Calculations on FePt4Pd4 (space group I4/mmm) with r2SCAN yield a density of electronic states g(E) within roughly 0.4 eV on either side of the Fermi level of 0.875 states/eV per atom, a near-E$_F$ spin polarization of -15.27 % and a max. atomic spin moment m$_s$ of 3.485 Bohr magnetons.

Calculations on Sb$_6$Se$_2$Te$_7$ (space group Cm) with SevenNet-0+D3(BJ) (machine-learned potential) yield a minimum optical phonon frequency ω$_{min}$ at the Γ point (imaginary modes negative) of 31.46 cm⁻¹.

With r2SCAN+rVV10, we obtain for Hg substituting for Sb in Sn2Sb2STe4 (space group P-3m1) (1 in 8) (remark: doubtful) a mean dopant–neighbour distance over the 6 closest atoms of 3.239 angstrom.

With r2SCAN+D4, we obtain for In$_2$GaBAs$_4$ (space group Pmm2) a computed widest gap in the density of states around E$_F$ of 0.203 eV and a computed gap between the highest occupied and lowest unoccupied levels of 0.203 eV.

With HISS, we obtain for the Hf$_4$Fe(100) surface (space group I4/m) (d$_{slab}$ = 3.8 Å) (remark: doubtful: it includes the strain energy of another functional's geometry) a surface energy per unit area of 1.89 J/m^2.

With LDA, we obtain for a neutral Ga vacancy in SrPtGa (space group P-6m2) (24-atom cell) a density of electronic states g(E) within roughly 0.4 eV on either side of the Fermi level of 0.581 states/eV per atom.

Calculations on Sr2TaN3 (space group C2/c) with HSE06 yield a formation enthalpy of -1.18 eV per atom.

Calculations on BaSrSI$_2$ (space group P1) with rVV10 yield a hole conductivity effective mass (directional harmonic mean) of 0.676 m_e and an excess enthalpy over a mechanical mixture of R$\bar{3}$m Sr$_2$SI$_2$ and R$\bar{3}$m Ba$_2$SI$_2$ of 6.267 meV atom⁻¹.

Calculations on the RhCoZnAl(110) surface (space group F$\bar{4}$3m) (d$_{slab}$ = 4.1 Å) with SevenNet-l3i5 (machine-learned potential) yield a surface energy per unit area of 1.63 J/m^2.

With PBEsol, we obtain for the WCo$_3$(100) surface (space group I4/mmm) (d$_{slab}$ = 3.6 Å) an average nearest-neighbor distance of 2.350 angstrom, a distance between the top and bottom atomic planes of the slab of 1.961 angstrom and a minimum interatomic distance of 2.343 angstrom.

Calculations on CoNi$_4$Cu$_5$ (space group C2/m) with r2SCAN yield a total magnetic moment per atom of 0.37 Bohr magnetons per atom.

Calculations on Zr$_4$Pt$_4$SnGeSi$_2$ (space group Pm) with PBEsol yield a mean atomic volume of 19.4 Å³/atom.

With SCAN+rVV10, we obtain for the (11-20) surface of Mg2Cd3S3Te2 (space group R3m) (6.4 Å film) (remark: doubtful: it includes the strain energy of another functional's geometry) a surface energy per unit area of 0.46 J/m^2.

With HSE06, we obtain for BiGaO3 (space group Pcca) a computed widest gap in the density of states around E$_F$ of 3.148 eV and a computed gap between the highest occupied and lowest unoccupied levels of 3.148 eV.

With r2SCAN+D3(BJ), we obtain for a neutral vacant Sc site (6-fold site) in CaMgSc$_4$O$_8$ (space group R3m) (28-atom cell, chemical potentials of the pure elements) a defect formation energy of 13.48 eV.

Calculations on Y$_3$Au$_4$Ga$_2$ (space group C2/m) with PBEsol yield a formation enthalpy of -0.86 eV per atom.